amorphous InGaZnO₄ generated with a cooling rate of 3 K/ps, O atom (bonded to 3 In and 1 Zn; 3.21 Å from the defect) at interstitial H (charge +1; as a hydroxyl; nearest metals In at 2.5 Å, In at 2.7 Å, In at 2.7 Å, Zn at 2.7 Å and Ga at 2.7 Å)
functional: DFT (r2SCAN)
remark: not checked against measurements; a learned potential made the glass; without the cell's charged background, about 0.2 eV higher per unit of positive charge; with the core hole its sign may differ
initial-state ΔBE(O 1s) vs. the O mean in the defect-free film: 0.25 eV
change in the atom's initial-state O 1s binding energy on introducing the defect: 0.12 eV